With MACE-MPA-0 (machine-learned potential), we obtain for PbMg2S3 (space group P3m1) (remark: without LO-TO splitting) an ω_max(Γ) of 333 1/cm.

With PET-MAD-S 1.6 (machine-learned potential), we obtain for Nb5Cd (space group Cmmm) an incompressibility of 134 GPa.

With r2SCAN+rVV10, we obtain for BeNi2Si (space group P4/mmm) a volume per atom of 10 Å3/atom.

Calculations on Y2Ni2Al (space group Immm) with mBEEF yield an electronic density of states near the Fermi level (within about 0.2 eV) of 0.672 states/eV per atom.

Calculations on AlPd6Te (space group P4/mmm) (on the lattice of ScPd6Te) with GGA-PBEsol yield a c33 of 184.0 GPa, a c44 of 49.92 GPa, a Poisson's ratio (Hill) of 0.363, a v_L (polycrystal) of 4.419 km s⁻¹, a transverse sound velocity v_t of the polycrystalline aggregate of 2.047 km s⁻¹ and a θ_D^el of 273.9 K.

With GGA-PBEsol, we obtain for BeZn3SeTe3 (space group Amm2) an incompressibility of 56 GPa.

With r²SCAN, we obtain for In5AlGa2PAs7 (space group Pm) (under biaxial strain of -4.5% in the (100) plane, other dimensions fixed) an E_strain of 56.49 meV/atom and a mean in-plane stress (negative in compression) of -8.432 GPa.

With r²SCAN, we obtain for WMoSi3C5 (space group R3m) (-3% biaxial strain in the (0001) plane) a cell length a of 3.005 angstrom, a unit-cell edge length c of 41.62 angstrom, a mass per unit volume of 6.490 g/cm3, an avg. NN distance r_NN of 1.889 angstrom, a min. Mo–1NN distance of 1.999 angstrom and a d_max from Mo to its first coordination shell of 2.113 angstrom.

With GGA-PBEsol, we obtain for Zr3FeCu (space group Fmmm) an electronic density of states near the Fermi level (within about 0.2 eV) of 1.024 states/eV per atom.

Calculations on Al6GaP4As3 (space group R3m) (+1.6% equibiaxial strain in (0001)) with r²SCAN yield a direction-averaged hole mass m_h (harmonic mean) of 0.319 m₀, an E_strain of 6.312 meV/atom and a mean in-plane stress (negative in compression) of 2.901 GPa.

With r²SCAN, we obtain for Cr2ZnC (space group R-3m) a volume per atom of 11 Å3/atom.

Calculations on V7Rh (space group I4/mmm) (-2% equibiaxial strain in (001)) with r²SCAN yield a cell length a of 4.125 angstrom, a unit-cell edge length c of 12.15 angstrom, a mass per unit volume of 7.379 g/cm3, an avg. NN distance r_NN of 2.531 angstrom, a min. V–1NN distance of 2.517 angstrom and a d_max from V to its first coordination shell of 3.096 angstrom.

With GGA-PBEsol, we obtain for Cu3VSSe3 (space group R3m) a static dielectric constant of 9.

Calculations on C10H8I2N2Pt (space group C2/c) with MACE-MPA-0 (machine-learned potential) (remark: doubtful: it includes the strain energy of another functional's geometry) yield a formation energy of -0.1 eV atom⁻¹.

Calculations on Pb3GeO (space group Pm-3m) (in the Pb3SiO lattice) with r²SCAN yield an avg. NN distance r_NN of 2.688 angstrom and an average Ge-site bond length (12 nearest neighbors) of 3.510 angstrom.

With PET-OMAD-S (machine-learned potential), we obtain for Ga4Al3InAs6P2 (space group Cm) an incompressibility of 67 GPa.